DFT results

We ran LDA on a Ga substitutional on Ge (Ga_Ge) (site 2 of 4) in Ge3C (P-4m2, tetragonal) (16.7% Ga) and found that its average DOS within approximately ±0.4 eV of the Fermi level is 0.144 states/eV per atom.

We ran PBE on a Ta substitutional on Nb (Ta_Nb) in 3R-Nb2CS2 (25% Ta) and found that its average DOS within approximately ±0.4 eV of the Fermi level is 0.282 states/eV per atom.

We ran r2SCAN on the neutral Ir vacancy (V_Ir) (site 3 of 4) in Ir7Pt (Cmmm, orthorhombic) (32-atom cell) and found that its average DOS within approximately ±0.4 eV of the Fermi level is 1.004 states/eV per atom.

When Hf4ZrN5 (I4/m) is calculated with rev-vdW-DF2, the average DOS within approximately ±0.4 eV of the Fermi level is 0.298 states/eV per atom.

When the neutral N vacancy (Vac_N) (next to 3 V and 3 Zr) in ZrTiVN3 (P3m1, trigonal) (24-atom cell) is calculated with PBE, the average DOS within approximately ±0.4 eV of the Fermi level is 0.501 states/eV per atom.

When O substituting for N (next to 1 Hf, 3 Nb and 2 Ta) in HfTaNb4N6 (Pm) (1 in 12) is calculated with PBE, the average DOS within approximately ±0.4 eV of the Fermi level is 0.254 states/eV per atom.

We ran PBE on Zn substituting for Ga in PtGa2 (I4/mmm) (under -0.8% of biaxial strain in the (001) plane, 6.25% Zn) and found that its average DOS within approximately ±0.4 eV of the Fermi level is 0.391 states/eV per atom.

When Mo substituting for Ta in TiTaNbC3 (P3m1) (1 in 4) is calculated with PBEsol, the average DOS within approximately ±0.4 eV of the Fermi level is 0.341 states/eV per atom.